PBEsol run on perovskite BaTiO3 with 1 Ti replaced by Sn in a supercell of 8 formula units, unstressed R3m structure (remark: not checked against measurements) finished: theoretical band gap = 2.46 eV
PBE0-D3(BJ)//ωB97X-D3(BJ) run on gaseous Ir(SiH3)(CO), name: carbonyl(silyl)iridium (remark: not checked against measurements; includes a large, rough spin-orbit shift) finished: adiabatic electron affinity = 2.04 eV
r²SCAN run on In-Ga-O in the amorphous phase (In:Ga at. ratio 3:1), In atom (bonded to 6 O; 3.93 Å from the defect) at an O vacancy (charge 0; the missing O was bonded to 2 In and 1 Ga; nearest metals Ga at 1.6 Å, In at 2.0 Å, In at 2.2 Å, Ga at 3.0 Å and In at 3.5 Å) (remark: not checked against measurements; a learned potential made the glass; with the core hole its sign may differ) finished: initial-state In 1s binding-energy shift (relative to its element's mean in the defect-free film) = 0.21 eV, initial-state In 1s binding-energy shift (relative to the same atom without the defect) = 0.04 eV
r2SCAN + Landauer transport run on N_i at the (011) twin boundary in TiSi2 (C54), 3.53 solute atoms per nm², with a the shortest axis and c the longest (remark: this method missed its lab check on pure metals' clean boundaries) finished: specific resistance added to the clean boundary's = 0.783 fΩ m², specific resistance = 1.61 fΩ m², mean electron reflection probability = 49.6 %, Landauer conductance per area = 0.3086 ×10¹⁵ S/m²
PBEsol on HSE06 geometries run on amorphous SiO2 with an amorphous La2O3 overlayer, model's only O atom bonded to two La and two Si in the amorphous SiO2 in a stack (remark: atoms' shifts narrowly missed their lab check; one small model of the interface; includes this model's interface dipole) finished: initial-state O 1s binding-energy shift (relative to the mean line inside the amorphous La2O3) = 1.71 eV
LAK on r2SCAN geometries run on a-InGaZnO4 (cooling rate 3 K/ps), Zn atom (bonded to 4 O; 3.16 Å from the defect) at an O vacancy holding one H (charge +1; as H on metal; the missing O was bonded to 2 Ga and 1 Zn; nearest metals Ga at 1.8 Å, Ga at 2.0 Å, Zn at 2.7 Å, Zn at 2.9 Å and Zn at 3.2 Å) (remark: such values missed their lab check; a learned potential made the glass) finished: quadrupole coupling C_Q of ⁶⁷Zn = -18.9 MHz
transition-state theory on optB88-vdW//r2SCAN+rVV10 (no better than guessing on published processes) run on clean Cu(111) vs. SiOCH modelled as methylated a-SiO2 with 2.8 Si-CH3/nm² and 1.4 OH/nm², initial uptake of HfCl4 after the inhibitor bis(dimethylamino)dimethylsilane (100 Pa; a layer with a one-molecule gap in each cell wherever it stays, which leaves SiOCH with none), precursor partial pressure 10 Pa (remark: r2SCAN+rVV10 missed its lab check on sticking probabilities; first steps on ideal surfaces, not a film's selectivity; one patch of a glass that a learned potential made; the limits are for a further step that takes 1 s or no time; the slab may have a lower form; this approach missed its lab check on selectivity) finished: lower limit of log10 of the uptake rate on Cu(111) over that on SiOCH (150 °C) = -8.0, lower limit of log10 of the uptake rate on Cu(111) over that on SiOCH (250 °C) = -9.0, lower limit of log10 of the uptake rate on Cu(111) over that on SiOCH (350 °C) = -9.5, upper limit of log10 of the uptake rate on Cu(111) over that on SiOCH (150 °C) = 0.1, upper limit of log10 of the uptake rate on Cu(111) over that on SiOCH (250 °C) = 0.5, upper limit of log10 of the uptake rate on Cu(111) over that on SiOCH (350 °C) = 1.0
r2SCAN+rVV10//rev-vdW-DF2 run on MoOI adsorbed on Si-terminated t-MoSi2(112) (remark: the same calculation in rev-vdW-DF2 missed its lab check on binding energies) finished: harmonic free energy of adsorption at 10 Pa (200 °C) = -4.44 eV, harmonic free energy of adsorption at 10 Pa (300 °C) = -4.14 eV, harmonic free energy of adsorption at 10 Pa (400 °C) = -3.84 eV
PBEsol ΔSCF on r2SCAN+rVV10 geometries run on surface-hydroxylated (0001) α-Al2O3 (areal density of bridging OH = 15.3 nm⁻²), C atom (in C2H6AlO3; bonded to 3 H and O) of the adsorbed product of the step O-AlMe2* + O3 → O-AlMe(OOOMe)* (earlier: AlMe3 monomer binds at O-H and loses Me as CH4), adsorbed at an areal density of 0.73/nm² (remark: its lab check passed, but had no case like this; the product may have lower forms) finished: core-level C 1s binding energy (from the vacuum level of the adsorbate-free surface, calibrated to one measured line) = 290.66 eV
r²SCAN run on Hf (space group P63/mmc), Cd on Hf's site at the I2 stacking fault on (0001) finished: distance from Cd to its nearest atom (on the site nearest the fault plane) = 3.166 Å, distance from Cd to its nearest atom (far from the fault) = 3.134 Å, relaxation volume (far from the fault) = -2.4 Å³
transition-state theory on rev-vdW-DF2//r2SCAN+rVV10 run on bare tungsten(110), reaction HfCp2Me2 → Hf(C5H5)2Me* + Me* (HfCp2Me2 = bis(cyclopentadienyl)dimethylhafnium) at a full inhibitor layer of trimethoxy(propyl)silane (bound by Si(nPr)(OMe)3 → SiC5H13O2* + CH2O* + ½ H2; 2.0 per nm²), in-plane cell area 1.48 nm², pressure of the gas 10 Pa (remark: not checked against measurements; an unconfirmed saddle; the inhibitors move aside, over an unknown barrier; with estimated vibrations) finished: Arrhenius activation energy of the reaction from the adsorbed state (250 °C) = 1.59 eV, log10 of the rate constant of the reaction from the adsorbed state in s⁻¹ (250 °C) = -5.3, log10 of the forward rate per site in s⁻¹, ignoring the reverse reaction (250 °C) = -13.2
HSE06 ΔSCF on r2SCAN+rVV10 geometries run on fluorinated monoclinic HfO2(-111), with 18.3 F per nm², surface Hf atom (bonded to 4 F and O, and to 2 N of the adsorbate; 0.1 Å below the adsorbate-free surface's top heavy atom) beside intact adsorbed SiMe2(NMe2)2, coverage 0.76 per nm² (remark: its lab check passed, but had no case like this; the surface is metastable, as it has a lower form; a bond of the surface opens; less sure for a transition metal in a compound) finished: core-level Hf 4f7/2 binding-energy shift (relative to the substrate's own line) = 1.15 eV